rVV10 gives a (100)-oriented surface of tetragonal BaCuSi (P4/nmm) (8.3 Å film) (remark: doubtful) a near-Fermi-level density of states (DOS, window half-width ≈ 0.2 eV) of 0.454 states/eV per atom.
r²SCAN+SOC gives the (11-20) surface of TiPd4Al3 (R-3m) (10.9 Å film) a near-Fermi-level density of states (DOS, window half-width ≈ 0.2 eV) of 0.566 states/eV per atom.
r²SCAN+SOC predicts that the (110) surface of Nb4N5 (I4/m) (9.7 Å film) has a near-Fermi-level density of states (DOS, window half-width ≈ 0.2 eV) of 0.205 states/eV per atom.
PBEsol+SOC gives a (001)-oriented surface of orthorhombic CoPd2 (Immm) (12.1 Å film) a near-Fermi-level density of states (DOS, window half-width ≈ 0.2 eV) of 1.106 states/eV per atom, a maximum local spin moment of 2.054 μB and a largest magnitude of the atomic orbital moment μL of 0.089 μB.
hybrid DFT (HSE06) gives a (11-20)-oriented surface of rhombohedral PtAg2Cu3 (R3m) (6.8 Å film) a near-Fermi-level density of states (DOS, window half-width ≈ 0.2 eV) of 0.253 states/eV per atom.
TASK predicts that a slab cut parallel to the (100) plane of IrCu (about 11 Å thick ({111} on the underlying cubic axes)) has a near-Fermi-level density of states (DOS, window half-width ≈ 0.2 eV) of 1.122 states/eV per atom.
DFT (r2SCAN) predicts that Sr3YZn4 (P4/mmm) has a near-Fermi-level density of states (DOS, window half-width ≈ 0.2 eV) of 0.683 states/eV per atom.
DFT (PBEsol) predicts that a (010)-oriented surface of monoclinic FeCo6Ga3 (P21/m) (8.0 Å film) has a near-Fermi-level density of states (DOS, window half-width ≈ 0.2 eV) of 0.953 states/eV per atom, a spin polarization P close to the Fermi level of -49.12 % and a maximum local spin moment of 2.876 μB.